Computed values

clean Co(0001) surface, surface Co atom (bonded to 9 Co, and to O of the adsorbate; 0.1 Å above the adsorbate-free surface's top heavy atom; one of 3 alike) beside intact adsorbed CF3COOH, coverage 1.19 × 10¹⁴ cm⁻²
functional: r²SCAN ΔSCF on r²SCAN+rVV10 geometries
remark: its lab check passed, but had no case like this; its calibration, in a metal, may not carry over; about the mean of a spin-split line
Co 2p3/2 BE (vs. EF, one-point calibration to experiment): 778.27 eV